Ta4MnPb3LiS9 (R3m, #160) was studied in r²SCAN+rVV10, where its total magnetic moment per atom equals 0.00 μB per atom.